Computed values

## GaIn3TeS3 (No. 6), ε_biax = +1% in the (001) plane, all other strains zero
HSE06 results
calculated smallest direct gap: 2.068 eV

## Sn2TeO5 (No. 114)
HSE06 results
calculated smallest direct gap: 1.972 eV

## La2AgAs2O (C2/m), -0.8% uniaxial strain along [001]
HSE06 results
calculated smallest direct gap: 0.516 eV
elastic strain energy: 0.253 meV/atom
uniaxial stress (tension positive): -0.384 GPa

## HfSn2SSe5 (P3m1), +0.75% uniaxial strain along [1-100]
r2SCAN+D3(BJ) results
calculated smallest direct gap: 1.260 eV

## SnGeSSe (P21/m), +2% biaxial strain in the (001) plane, other dimensions held
B3LYP results
calculated smallest direct gap: 2.334 eV

## rhombohedral NbKO3, ε_biax = -4.5% in the (11-20) plane, all other strains zero
HSE06 results
calculated smallest direct gap: 4.243 eV
hole effective mass m_h* harmonically averaged over directions: 1.355 m0
elastic strain energy: 59.38 meV/atom
direction-averaged in-plane stress σ_ip (positive for tension): -19.75 GPa

## InAl5P2As4 (No. 156), uniaxial ε_[1-100] = +2%, ε_⊥ = 0
PBEsol results
calculated smallest direct gap: 1.007 eV

## beta-BeO, biaxially strained by -1% in the (001) plane
PBEsol results
calculated smallest direct gap: 7.205 eV
measured: unstrained BeO (P63mc): band gap 10.6 eV

## AlNaSe2 (No. 122), under uniaxial strain of +1.6% in the [110] direction
HSE06 results
calculated smallest direct gap: 3.665 eV
hole effective mass m_h* harmonically averaged over directions: 0.614 m0
elastic strain energy: 0.397 meV/atom
uniaxial stress (tension positive): 0.292 GPa

## HfIn2MgO6 (No. 148), uniaxial ε_[1-100] = -1.5%, ε_⊥ = 0
PBEsol results
calculated smallest direct gap: 2.654 eV

## Zr2LaNaO6 (No. 146)
PBEsol results
calculated smallest direct gap: 4.034 eV

## C2H6Hg2O6S2 (No. 15), at 6 GPa
optB88-vdW results
calculated smallest direct gap: 2.984 eV